Computed values

Crystal; Space group; Method; R at λ = 450 nm [%]; R at λ = 550 nm [%]; R at λ = 633 nm [%]; R at λ = 650 nm [%]
tetragonal Sc2RuPdC; P4/mmm; r2SCAN; 38; 40; 49; 51